Formula	System	Functional	Remark	Au–P bond-stretching force constant (3 nearest P neighbours) [eV/Å²]	Au–In bond-stretching force constant (3 nearest In neighbours) [eV/Å²]
indium(III) phosphide	point defect Au_i, q = +1	HSE06	rough, as an atom is too loosely held to be harmonic	3.4	3.8